DFT results

When a neutral vacant Zr site (Va_Zr) (site 2 of 2) in intermetallic Zr3Ti3Au2 (space group Pmm2, No. 25) (cell size N_atoms = 32) is calculated with vdW-DF3-opt2, the density of states within about 0.4 eV of the Fermi energy is 1.160 states/eV per atom.

We ran LDA on magnesium nickel silicide (MgNiSi) (space group Pnma, No. 62) and found that its density of states within about 0.4 eV of the Fermi energy is 0.362 states/eV per atom.

We ran PBEsol on Mn substituting for Cr (site 1 of 2) in MoCrC2 (space group P-3m1) (1 in 8) and found that its density of states within about 0.4 eV of the Fermi energy is 0.463 states/eV per atom.

When As substituting for Bi in Zr6BiSb (space group Pm-3) (1 in 4) is calculated with HISS, the density of states within about 0.4 eV of the Fermi energy is 0.950 states/eV per atom.

We ran PBEsol on a Zr-for-Ti substitution (Zr_Ti) (8-fold site) in intermetallic Ti4WRu3 (space group P4/mmm, No. 123) (site fraction 1/16) and found that its density of states within about 0.4 eV of the Fermi energy is 0.556 states/eV per atom.

We ran HSE06 on Hf5TaW2C8 (space group P2/m) and found that its density of states within about 0.4 eV of the Fermi energy is 0.202 states/eV per atom and its Ta3WC4–Hf3WC4 mixing energy (R-3m endmembers as reference) is -23.25 meV per atom.

When Mn substituting for Ni in NiBi (space group Cmcm) (1 in 12) is calculated with r2SCAN, the density of states within about 0.4 eV of the Fermi energy is 0.611 states/eV per atom, the electron spin polarization in an energy window around EF is -6.21 %, the total spin magnetic moment of the cell is 4.476 μ_B and the largest local magnetic moment (spin contribution) is 3.948 μ_B.

When a Mn-for-Co substitution (Mn_Co) in full-Heusler Co2FeAl (site fraction 1/16) is calculated with LDA, the density of states within about 0.4 eV of the Fermi energy is 0.738 states/eV per atom, the electron spin polarization in an energy window around EF is -23.82 %, the total spin magnetic moment of the cell is 37.27 μ_B and the largest local magnetic moment (spin contribution) is 2.654 μ_B.

When a Cu-for-Zn substitution (Cu_Zn) (6-fold site) in intermetallic Ca3PtZn8 (space group R-3m, No. 166) (site fraction 1/32) is calculated with HSE06, the density of states within about 0.4 eV of the Fermi energy is 0.369 states/eV per atom.

We ran HSE06+D3(BJ) on C substituting for Se (site 1 of 4) in TaSe2 (space group P-6m2) (1 in 32) (remark: doubtful: the cells may differ in a second way, such as a distortion that only some of them made, so their differences needn't come from the stated change) and found that its density of states within about 0.4 eV of the Fermi energy is 0.414 states/eV per atom.

We ran HSE06 on neutral B in an interstitial position (B_i) in hafnium vanadium phosphide (HfV2P) (space group Cmcm, No. 63) (cell size N_atoms = 24) and found that its density of states within about 0.4 eV of the Fermi energy is 0.354 states/eV per atom.

We ran optPBE-vdW on titanium vanadium tantalum germanide (TiV2Ta3Ge3) (space group Amm2, No. 38) and found that its density of states within about 0.4 eV of the Fermi energy is 0.823 states/eV per atom, its electron spin polarization in an energy window around EF is 13.09 %, its largest local magnetic moment (spin contribution) is 0.907 μ_B and its TiTaGe–VTaGe mixing energy (P-62m endmembers as reference) is 17.65 meV per atom.

When a neutral vacant Sr site (Va_Sr) in intermetallic Sr2AuCu3Sn4 (space group P-4m2, No. 115) (cell size N_atoms = 30) is calculated with r2SCAN, the density of states within about 0.4 eV of the Fermi energy is 0.417 states/eV per atom.

When a Sb-for-As substitution (Sb_As) in Ta4AuC2As (space group P-6m2, No. 187) (site fraction 1/4) is calculated with HSE06, the density of states within about 0.4 eV of the Fermi energy is 0.287 states/eV per atom.

When intermetallic Cu3Sn (space group I4/mmm, No. 139) is calculated with r²SCAN+rVV10, the density of states within about 0.4 eV of the Fermi energy is 0.250 states/eV per atom.

We ran LDA on Sc substituting for Pt in PtTe2 (space group P-3m1) (1 in 9) and found that its density of states within about 0.4 eV of the Fermi energy is 0.390 states/eV per atom.

When a neutral Pd-on-Mg antisite defect (Pd_Mg) in magnesium palladium arsenide (MgPd2As) (space group Pnma, No. 62) (cell size N_atoms = 32) is calculated with HSE12, the density of states within about 0.4 eV of the Fermi energy is 0.259 states/eV per atom.

We ran mBEEF on VSe2 (vanadium diselenide) (space group P63/mmc, No. 194) and found that its density of states within about 0.4 eV of the Fermi energy is 0.374 states/eV per atom, its electron spin polarization in an energy window around EF is 80.55 % and its largest local magnetic moment (spin contribution) is 1.530 μ_B.

We ran r2SCAN on a neutral vacant Nb site (Va_Nb) in intermetallic NbRuCoNi (space group Pmmm, No. 47) (cell size N_atoms = 32) and found that its density of states within about 0.4 eV of the Fermi energy is 0.742 states/eV per atom, its electron spin polarization in an energy window around EF is -31.67 %, its total spin magnetic moment of the cell is 14.98 μ_B and its largest local magnetic moment (spin contribution) is 1.568 μ_B.

We ran r2SCAN on TiAs (titanium arsenide) (space group Cmcm, No. 63) and found that its density of states within about 0.4 eV of the Fermi energy is 0.528 states/eV per atom.

When Sn5Ge9 (space group Imm2) is calculated with PBEsol, the density of states within about 0.4 eV of the Fermi energy is 0.102 states/eV per atom.

When michenerite (PdBiTe) is calculated with PBEsol, the density of states within about 0.4 eV of the Fermi energy is 0.435 states/eV per atom.

We ran HSE06 on a neutral vacant Ba site (Va_Ba) (18-fold site) in intermetallic Ba3Hg10In (space group C2/m, No. 12) (cell size N_atoms = 28) and found that its density of states within about 0.4 eV of the Fermi energy is 0.423 states/eV per atom.

When a neutral As-on-Cd antisite defect (As_Cd) (4-fold site) in potassium cadmium arsenide (KCd4As3) (space group R-3m, No. 166) (cell size N_atoms = 32) is calculated with PBEsol, the density of states within about 0.4 eV of the Fermi energy is 0.143 states/eV per atom.

When Nb2Mo2S3Se5 (space group Cm, No. 8) is calculated with r²SCAN+D3(BJ), the density of states within about 0.4 eV of the Fermi energy is 0.325 states/eV per atom.

We ran vdW-DF2 on La8Al2Sb2Se3S (space group C2/m, No. 12) and found that its density of states within about 0.4 eV of the Fermi energy is 0.630 states/eV per atom.

When chromium iridium boride (Cr2Ir3B5) (space group Imm2, No. 44) is calculated with PBEsol, the density of states within about 0.4 eV of the Fermi energy is 0.494 states/eV per atom.

When In substituting for Si in TaSi2 (space group P3212) (1 in 18) is calculated with PBEsol, the density of states within about 0.4 eV of the Fermi energy is 0.298 states/eV per atom.

When titanium carbide (Ti3C) (space group Immm, No. 71) is calculated with r2SCAN, the density of states within about 0.4 eV of the Fermi energy is 0.840 states/eV per atom.

We ran r2SCAN on Au substituting for Hf (6-fold site) in Hf3Ge2 (space group P4/mbm) (1 in 18) and found that its density of states within about 0.4 eV of the Fermi energy is 0.536 states/eV per atom.

When a neutral O vacancy (site 2 of 2) in CaTi4O8 (space group R-3m) (26-atom cell) is calculated with r2SCAN, the density of states within about 0.4 eV of the Fermi energy is 0.458 states/eV per atom.

We ran PBEsol on a neutral U self-interstitial (U_i) in intermetallic U3Ru2NiAl3 (space group P31m, No. 157) (cell size N_atoms = 27) and found that its density of states within about 0.4 eV of the Fermi energy is 1.841 states/eV per atom, its electron spin polarization in an energy window around EF is 36.60 %, its total spin magnetic moment of the cell is 11.92 μ_B and its largest local magnetic moment (spin contribution) is 1.498 μ_B.